First-principles data

HSE06 (partly with r²SCAN force constants) + T-matrix and Boltzmann transport gives the Na interstitial in diamond cubic Si (Fd3̄m) (charge +1, no free-carrier scattering, 1e20 defects/cm³) (remark: the same calculation in r2SCAN missed its lab check on dopants that give free carriers) a lattice thermal conductivity (LTC) at T = 200 K of 196 W/m-K, a lattice thermal conductivity (LTC) at T = 400 K of 88.8 W/m-K and a lattice thermal conductivity (LTC) at T = 600 K of 58.7 W/m-K.